{"formula": "ferroelectric orthorhombic hafnium dioxide", "case": "C substitutional on O (C_{O}), on the O site with 4 Hf neighbours at a mean 2.18 Å, net spin 0 μB at charge +4 and 1 μB at charge +3, in a metastable form at charge +3", "xc": "DD-r2SCAN", "remark": "it has rearranged away from the named sites; such values missed their lab check", "E_em for electron capture at q = +4 (vertical, if radiative) [eV]": 0.72, "E_opt (vertical), electron photoionization to the conduction band from charge +3 [eV]": 3.50, "vertical luminescence energy for valence-band hole capture, initial defect charge +3 [eV]": 3.38, "vertical photoionization energy for hole emission from charge state +4 [eV]": 6.16}
{"formula": "rutile titania", "sg": "No. 136", "case": "Cr substitutional on Ti (Cr_{Ti}), net spin 2 μB at charge 0 and 3 μB at charge -1", "xc": "r2SCAN meta-GGA", "remark": "depends on the cell's size; such energies were too low in their lab check", "E_em for electron capture at q = 0 (vertical, if radiative) [eV]": 0.67}